{"formula": "MnO₆Ta₂", "sg": "P4₂/mnm, #136", "xc": "PBE", "remark": "doubtful", "hole effective mass (harmonic mean over directions) [m_e]": 1.687}